First-principles data

When ordered Sc2Mg0.5Zn0.5Ag in R-3m is calculated with DFT-r2SCAN, the formation energy is -0.23 eV/atom.
When Pd4Ag3Zn in I4/mmm is calculated with DFT-r2SCAN, the formation energy is -0.20 eV/atom.
When Y3Ga4Al7 in C2/m is calculated with DFT-r2SCAN, the formation energy is -0.45 eV/atom.
We ran DFT-r2SCAN on Fe5Co3 in R-3m and found that its formation energy is -0.18 eV/atom.
We ran DFT-r2SCAN on Mg2FeB6 in Pbam and found that its formation energy is -0.21 eV/atom.
We ran DFT-r2SCAN on AgCu2F8 in I222 and found that its formation energy is -1.44 eV/atom.
When BaBe2AsP in I4mm is calculated with DFT-r2SCAN, the formation energy is -0.81 eV/atom.
We ran DFT-r2SCAN on Y2MnCoGe2C in Cm and found that its formation energy is -0.63 eV/atom.